DFT results

When As migration by the interstitial mechanism in 4H-SiC [P63mc] (path: the lowest for long-range travel within one plane, charge +1) is calculated with r2SCAN meta-GGA (remark: a change of spin could lower the barrier; a rival form or path lies close; not checked against measurements), the activation volume for migration (positive when the barrier increases with pressure) is -6.1 Å3.